DFT results

1. ordered MoSe1.75S0.25 in R3m, nanosheet, 2 monolayers: mBEEF (remark: doubtful) electron affinity χ 4.03 eV
2. V4MgS8 in F-43m, (001) surface plane, 9.7 Å thick: HISS (remark: doubtful: the cells may be in different spin or electronic states, so their differences needn't come from the stated change) calculated energy band gap 1.52 eV
3. MnNa2Br2Cl2 in Pmm2: r2SCAN net spin moment 0.71 μB/atom
4. ordered Cs0.5Li0.5I in P4/nmm: GW (G0W0@PBEsol) calculated minimum vertical band gap 5.510 eV
5. GaCo2AgF8 in Cmmm, neutral gallium antisite on the cobalt site, relative to the pure elements, supercell of 24 atoms: PBEsol (remark: not the ground state) formation energy -1.93 eV
6. Cd2Th in P6/mmm, (11-20) surface plane, 10.0 Å thick: r2SCAN (remark: doubtful) density of electronic states g(E) within roughly 0.2 eV on either side of the Fermi level 0.832 states/eV per atom
7. Cs2KRbHg2Te2 in P4222: HSE06 calculated energy band gap 2.37 eV
8. Ga2RuCa in R-3m, (11-20) surface plane, 10.5 Å thick: PBEsol calculated energy band gap 0.00 eV
9. AlIn2PAs2 in P-3m1: mTASK density of electronic states g(E) within roughly 0.2 eV on either side of the Fermi level 0.423 states/eV per atom
10. Tl2CaBr4 in C2/m, (100) surface plane, 12.2 Å thick: HSE06 calculated energy band gap 4.33 eV
11. BaMgPdZn in R3m, In substituting for Mg, 1 in 8: PET-MAD-S 1.6 (machine-learned potential) substitution energy E_sub -0.28 eV
12. ZnBaSe2 in P4_2/m, gallium replacing zinc, 1 out of 8: PBEsol substitution energy E_sub 1.33 eV
13. IrBa4O6 in R-3c: HSE06 calculated widest DOS gap near the Fermi level EF 1.482 eV, calculated electronic gap between occupied and empty levels 1.157 eV, largest on-site spin moment 0.692 μ_B
14. VGe in P2_13, (001) surface plane, 9.6 Å thick: r2SCAN WF 4.19 eV
15. Ti2Co3Ni in R-3m, Mo substituting for Ti, 1 in 8: r2SCAN substitution energy E_sub -1.23 eV
16. Hg3Cd3MgS7 in Cm, gold replacing mercury (site 3 of 3), Au doping level: 11.1%: r2SCAN unit-cell parameter a 18.14 angstrom, unit cell dimension b 4.120 angstrom, cell length c 10.12 angstrom, mean dopant–neighbour distance over the 4 closest atoms 2.547 angstrom, relative change in volume per atom -0.832 %
17. Bi5Ba8Se in I-4, neutral native barium interstitial, relative to the pure elements, supercell of 28 atoms: TPSS (remark: doubtful: it includes the strain energy of another functional's geometry) formation energy -0.04 eV
18. GaZn7La2 in P-4m2, neutral zinc monovacancy (site 3 of 5), 30-atom simulation cell: rev-vdW-DF2 density of electronic states g(E) within roughly 0.4 eV on either side of the Fermi level 0.585 states/eV per atom
19. LiAlSi in F-43m, Sb substituting for Si, 1 in 16: HSE06 calculated widest DOS gap near the Fermi level EF 0.275 eV, calculated electronic gap between occupied and empty levels 0.000 eV
20. Al7AgLa2 in P-4m2, neutral native lanthanum interstitial, 30-atom simulation cell: PBEsol density of electronic states g(E) within roughly 0.4 eV on either side of the Fermi level 0.455 states/eV per atom
21. VNi2Zn in P4/mmm, (110) surface, 7.2 Å film: HISS (remark: doubtful: it includes the strain energy of another functional's geometry) E_surf 2.24 J/m2
22. Sn2BaTe3 in Pmc2_1, neutral barium monovacancy, 24-atom simulation cell: r2SCAN avg. 1NN radial relaxation around the defect (+ outward, − inward) -0.005 angstrom, maximum change in position of a host atom 0.260 angstrom
23. NiPd2Sb6 in P-31m, (10-10) surface plane, 5.7 Å thick: PBEsol (remark: doubtful) density of electronic states g(E) within roughly 0.2 eV on either side of the Fermi level 0.501 states/eV per atom
24. ordered Sn0.1875Ge0.8125 in Cm, neutral germanium monovacancy (site 7 of 13), 48-atom supercell, Sn-rich conditions: r2SCAN+SOC (remark: doubtful: it includes the strain energy of another functional's geometry) formation energy 2.35 eV
25. 6R-TaS2 in R3m, nitrogen replacing sulfur (site 1 of 4), 1 out of 16: PBEsol+D3(BJ) (remark: doubtful: the cells may differ in a second way, such as a distortion that only some of them made, so their differences needn't come from the stated change) substitution energy E_sub 0.87 eV
26. CaCu3Se3 in R-3, Sc substituting for Ca, 1 in 4: r2SCAN substitution energy E_sub -0.18 eV
27. Cd3SbClI2 in Pm, tellurium replacing iodine (2-fold site), 1 out of 8: r2SCAN+D4 (remark: doubtful: it includes the strain energy of another functional's geometry) substitution energy E_sub 1.61 eV
28. InLa3Mg2 in P4/mmm: r2SCAN+rVV10 formation enthalpy -0.28 eV atom⁻¹
29. Sn2AgYS4 in P2/m: r2SCAN polycrystalline shear modulus in the Voigt-Reuss-Hill approximation 27.17 GPa, VRH Young's modulus 71.74 GPa, isotropic Poisson ratio (VRH) 0.320, isotropic aggregate VP 4.512 km s⁻¹, transverse acoustic velocity vT in polycrystalline form 2.320 km s⁻¹, θD^el 271.5 K
30. In2ScRbCl6 in R3, platinum replacing indium (site 2 of 2), 1 out of 6: PBEsol total magnetic moment per cell 1 μ_B, largest on-site spin moment 0.553 μ_B
31. Cu3HgAg3Pt in Pmmm: SevenNet-0 (machine-learned potential) bulk modulus 111 GPa
32. Nb3TaHf3C7 in Cm, neutral carbon monovacancy (site 5 of 7), 42-atom simulation cell: r2SCAN density of electronic states g(E) within roughly 0.4 eV on either side of the Fermi level 0.258 states/eV per atom